DFT results

Crystal, Space group, Case, Theory, Result
Cd2ZnSeTe2, Imm2, +3% biaxial strain in the (100) plane, r2SCAN, "orientationally averaged effective hole mass (harmonic average) 0.195 m_e; strain-induced change in total energy 13.07 meV atom⁻¹; average in-plane normal stress (+ tensile, − compressive) 2.350 GPa"
InAl3N4, C2/m, -, PBEsol, orientationally averaged effective hole mass (harmonic average) 0.475 m_e